Simulation summary

Fr2KAlCl6 [Fm-3m], Sr substituting for K, 1 in 4 by r2SCAN meta-GGA => theoretical maximum bandgap in the neighbourhood of the Fermi energy 5.025 eV, theoretical HOMO-LUMO gap 0.000 eV
strontium cobalt rhenium oxide (Sr2CoReO6) [P2_1/c], (010) surface, 8.3 Å thick film by r2SCAN meta-GGA (remark: not the ground state; doubtful) => mean nearest-neighbor separation 1.970 angstrom, distance between the top and bottom atomic planes of the slab 8.086 angstrom, minimum distance between any two atoms 1.740 angstrom
strontium calcium silver arsenide (SrCaAg2As2) [P-3m1], (11-20) surface, 8.9 Å thick film by HISS => conduction band minimum below the vacuum level 3.1 eV
Zr3PdAu2Zn3 intermetallic [P-62m] by BEEF-vdW => density of states within about 0.4 eV of the Fermi energy 0.718 states/eV per atom
rubidium cadmium zinc sulfide (Rb2CdZn2S4) [C2/m], (010) surface, 7.7 Å thick film by r2SCAN meta-GGA => conduction band minimum below the vacuum level 2.9 eV
hafnium tantalum molybdenum carbide (HfTa2MoC3) [Cm] by PET-MAD-S 1.6 (machine-learned potential) => volume per atom 12 Å^3/atom
indium bismuth telluride (InBiTe2) [R3m], (11-20) surface, 6.6 Å thick film by r2SCAN meta-GGA => specific surface energy 0.3 J m⁻²
Mg2HgZnTe4 [P3m1], (11-20) surface, 6.7 Å film by AM05 => valence band maximum below the vacuum level 5.4 eV
Y6SbTe3S2 [C2/m] by TASK => density of states within about 0.4 eV of the Fermi energy 0.362 states/eV per atom
ZrTi2NiSi4 [Pm], Hf substituting for Zr, 1 in 4 by r2SCAN meta-GGA => a-axis lattice constant 5.092 angstrom, lattice constant b 3.687 angstrom, lattice parameter c 6.308 angstrom, average distance from the dopant site to its 14 nearest neighbors 2.988 angstrom, ΔV/V (per-atom volumes) -0.310 %
RuIr3 [P4/mmm], (110) surface, 7.6 Å film by HISS (remark: doubtful: it includes the strain energy of another functional's geometry) => specific surface energy 3.8 J m⁻²
lanthanum platinum arsenide (La2PtAs2) [P6_3/mmc], Sn_As (6-fold site), 1-in-12 replacement by r2SCAN+D3(BJ) => substitution energy E_sub 2.5 eV
Sr4SbP2 [I-42d], neutral P_Sb, simulation box of 28 atoms by r2SCAN meta-GGA => average outward movement of the atoms coordinating the defect site -0.125 angstrom, max. displacement of host atoms 0.214 angstrom
PtFr5PoO2 [P4/mmm], neutral Vac_Pt, pure-element reservoirs, 36-atom supercell by r2SCAN meta-GGA => formation enthalpy 1.6 eV
Ti5Ni3 intermetallic [P4/mmm], (110) surface, 6.3 Å thick film by SevenNet-0 (machine-learned potential) => specific surface energy 1.6 J m⁻²
CsSrBi intermetallic [P4/nmm], (101) surface, 9.6 Å thick film by r2SCAN meta-GGA => specific surface energy 0.3 J m⁻²
strontium gallium germanide (Sr4Ga3Ge) [Pmm2], La_Sr (next to 5 Ga and 2 Ge), 1-in-16 replacement by r2SCAN meta-GGA => density of states within about 0.4 eV of the Fermi energy 0.627 states/eV per atom
B2CSe [I-42d] by rMGGAC => strong-absorption edge at α = 10 × 10⁴ cm⁻¹ 4.561 eV, reflectivity R(λ = 589 nm) 23.11 %, refractive index n (λ = 589 nm) 2.852, extinction coefficient κ (λ = 589 nm) 0.002, refractive index n (λ = 193 nm) 4.118, extinction coefficient κ (λ = 193 nm) 2.196
Ti3NbGe8 [C222], neutral Ge vacancy (next to 5 Ge, 1 Nb and 4 Ti), 24-atom cell by DFT-LDA => density of states within about 0.4 eV of the Fermi energy 0.490 states/eV per atom
barium bismuth aluminum oxide (BaBi2Al2O7) [R32], Sn_Bi, 1-in-8 replacement by r2SCAN+D3(BJ)-ATM => total magnetic moment per cell 1 μ_B, maximum atom-resolved spin moment 0.115 μ_B
VGeO4 [I4_1md], (110) surface, 4.4 Å thick film by r2SCAN meta-GGA => maximum atom-resolved spin moment 0.994 μ_B
Al4In2As3Sb3 [P3m1], P_As (site 1 of 3), 1-in-9 replacement by r2SCAN+D3(BJ) => theoretical maximum bandgap in the neighbourhood of the Fermi energy 0.242 eV, theoretical HOMO-LUMO gap 0.242 eV
NbTiCN [I4_1md], (110) surface, 9.2 Å thick film by r2SCAN meta-GGA => specific surface energy 3.0 J m⁻²
ZrTaSn2Se8 [P2/m] by r2SCAN meta-GGA => density of states within about 0.4 eV of the Fermi energy 0.228 states/eV per atom